When AgBO2 (C2/c) is calculated with DFT-HSE06, the theoretical smallest direct gap is 3.266 eV.

When Sr2HgAsSb (Cmc21) is calculated with BLYP+D3 (remark: doubtful: the gap is so narrow that the bands may be crossed or inverted), the theoretical smallest direct gap is 0.068 eV.